Computed values

According to r²SCAN+U, Ni3TeO6 (P2_1/c, no. 14) has a bulk modulus K of 161 GPa.

At the r²SCAN level, La2YNi2 (Cmmm, no. 65) shows a bulk modulus K of 54 GPa.

According to r²SCAN, Sc4Co3Ag (P4/mmm, no. 123) has a bulk modulus K of 94 GPa.

At the r²SCAN level, Ba2AgZn (Amm2, no. 38) shows a bulk modulus K of 20 GPa.

According to r²SCAN, Fe2NiB (Pnma, no. 62) has a bulk modulus K of 204 GPa.

According to r²SCAN+rVV10, TlV3O6(SeO3)2 (P6_3, no. 173) has a bulk modulus K of 46 GPa.

According to r²SCAN, ordered Mg0.75Zn0.25Pt3 (P4/mmm, no. 123) has a bulk modulus K of 212 GPa.

At the r²SCAN level, Cd2V2O7 (P-1, no. 2) shows a bulk modulus K of 112 GPa.

According to r²SCAN, Y2ScCBi (P4/mmm, no. 123) has a bulk modulus K of 85 GPa.

According to r²SCAN+rVV10, HfP2Se6 (R3, no. 146) has a bulk modulus K of 19 GPa.

According to r²SCAN+rVV10, Sn4SbTeSe2 (P2/m) has a bulk modulus K of 54 GPa.

At the r²SCAN level, PrMgNi4 (F-43m) shows a bulk modulus K of 123 GPa.